DFT results

Q: What does GFN1-xTB (tight binding) give for Zr2Se in Cmcm (remark: doubtful: it relaxed to a cell whose proportions differ from the given one's by over 8%)?
A: The density of states within about 0.4 eV of the Fermi level is 4.255 states/eV per atom.

Q: What does optB88-vdW give for MgO3Sn in P21/m (+3% equibiaxial strain in (001), other strain components zero)?
A: The theoretical band gap is 1.44 eV.
In experiments on MgO3Sn (phase not stated), the optical gap is 3.38 eV (film, direct allowed, spray-deposited from 1:1 Mg:Sn solution, annealed at 500 C, Tauc plot).

Task: estimate the Stillinger-Weber (force field) result for Hg5Se2Te3 in R3m.
Answer: volume 31.4 Å³ per atom

Q: What does MACE-MPA-0 (machine-learned potential) give for AsPtY in P63mc?
A: The elastic constant C44 is 35.92 GPa, the Poisson's ratio (Hill average) is 0.350, the longitudinal speed of sound in a polycrystal is 4.121 km/s, the transverse speed of sound in a polycrystal is 1.982 km/s and the elastic Debye temperature is 241.9 K.